Computed values

Within GGA-PBEsol, P at the Σ7 symmetric tilt GB with (321) boundary plane and [-111] rotation axis in fcc Cu (one solute atom per 0.96 nm²) (remark: the same calculation in r2SCAN missed its lab check) is found to have a segregation energy from a substitutional site in bulk Cu (negative if bound) (most stable site) of -0.85 eV.